Simulation summary

SCAN run on Sn2Ge2SSe3 (R-3m) finished: E_f = -0.26 eV atom⁻¹
LDA run on GaS (R-3m) finished: E_f = -0.72 eV atom⁻¹ [observed: GaS (P63/mmc): formation enthalpy -50 kcal/mol (298 K)]
PBE+U run on Mn3B2HfO8 (Pmc2_1) finished: E_f = -2.76 eV atom⁻¹
SevenNet-l3i5 (machine-learned potential) run on B2AsSb (R3m) finished: E_f = 0.21 eV atom⁻¹
PET-OMat-S (machine-learned potential) run on NbTiHfN3 (P-3m1), P-3m1 order with 0% unlike pairs finished: E_f = -1.50 eV atom⁻¹
PET-MAD-S 1.6 (machine-learned potential) run on Mg2AsF (R3m) finished: E_f = -1.54 eV atom⁻¹
r2SCAN+rVV10 run on Co2Mo (Fd-3m) (remark: doubtful: it includes the strain energy of another functional's geometry) finished: E_f = 0.08 eV atom⁻¹
PET-OMat-S (machine-learned potential) run on L21 Co2ZnGe finished: E_f = -0.14 eV atom⁻¹
PET-OMat-S (machine-learned potential) run on Sn2GeSi (R3m) finished: E_f = 0.10 eV atom⁻¹
GGA-PBE run on Sn3TiO6 (P4/mmm) (remark: doubtful: it includes the strain energy of another functional's geometry) finished: E_f = -1.68 eV atom⁻¹
MACE-MPA-0 (machine-learned potential) run on Sn3Co7Ag2 (P3m1) finished: E_f = 0.17 eV atom⁻¹
PBE+U run on MnCuAs2O7 (C2) finished: E_f = -1.61 eV atom⁻¹
LDA run on Sb4S3Te3 (C2/m) finished: E_f = -0.16 eV atom⁻¹
r2SCAN+rVV10 run on ZrSSe (C2/m) (remark: doubtful: it includes the strain energy of another functional's geometry) finished: E_f = -1.71 eV atom⁻¹
WC run on AlYO3 (R-3) (remark: doubtful: it includes the strain energy of another functional's geometry) finished: E_f = -3.33 eV atom⁻¹ [observed: AlYO3 (perovskite, Pnma): formation enthalpy -1813.4 kJ/mol (298 K)]
GGA-PBEsol run on HfTaO4 (P-4m2) finished: E_f = -3.02 eV atom⁻¹
PBE+D3(BJ) run on ScB7N8 (P-6m2) finished: E_f = -0.32 eV atom⁻¹
GGA-PBEsol run on anatase TiO2 (I41/amd) finished: E_f = -3.14 eV atom⁻¹ [observed: formation enthalpy -939.7 kJ/mol (anatase, 298 K)]
rev-vdW-DF2 run on Zn4GeSiO8 (I-4) (remark: doubtful: it includes the strain energy of another functional's geometry) finished: E_f = -1.93 eV atom⁻¹
PW91 run on BiAs3Se2Te4 (Imm2) (remark: doubtful: it includes the strain energy of another functional's geometry) finished: E_f = 0.06 eV atom⁻¹
GGA-PBE run on Al4CuPt (Cmmm) finished: E_f = -0.33 eV atom⁻¹
r²SCAN run on Hf2VO6 (P-3m1) (remark: doubtful: it includes the strain energy of another functional's geometry) finished: E_f = -3.30 eV atom⁻¹
revTPSS run on RuSe2 (Pnnm) (remark: doubtful: it includes the strain energy of another functional's geometry) finished: E_f = -0.38 eV atom⁻¹ [observed: RuSe2 (Pa-3): formation enthalpy -170.55 kJ/mol]
PET-OMAD-S (machine-learned potential) run on AlNb6Sb (Pm-3) finished: E_f = -0.26 eV atom⁻¹
r²SCAN run on NiCoGeSi (P2_1/m) (remark: doubtful: it includes the strain energy of another functional's geometry) finished: E_f = -0.33 eV atom⁻¹
optB86b-vdW run on SnSi7C8 (Pm) (remark: doubtful: it includes the strain energy of another functional's geometry) finished: E_f = -0.09 eV atom⁻¹
MACE-MPA-0 (machine-learned potential) run on TaLuO4 (I-4m2) finished: E_f = -3.44 eV atom⁻¹
PET-OMat-S (machine-learned potential) run on Ta2YLaS8 (Cm) finished: E_f = -1.30 eV atom⁻¹
PET-OMat-S (machine-learned potential) run on W6C5 (C2/m) finished: E_f = 0.13 eV atom⁻¹
GGA-PBEsol run on SnTi2GeO8 (Cmm2) finished: E_f = -2.42 eV atom⁻¹
GGA-PBEsol run on Sn2CaBaO6 (P4/mmm) finished: E_f = -2.24 eV atom⁻¹
MACE-MPA-0 (machine-learned potential) run on AuKO2 (P-3m1) finished: E_f = -0.51 eV atom⁻¹